Simulation summary

Compound, Case, Theory, Remark, Ground-state charge q at the p-type limit (EF = VBM) of β-Ga₂O₃ [e], Stable charge state at EF = CBM of β-Ga₂O₃ [e]
an O vacancy near the interface of amorphous SiO2 on β-Ga2O3(-201), 1.0 Å into the β-Ga2O3 from interface 1, TASK, one site in one model; shallow levels aren't counted, 2, 0.00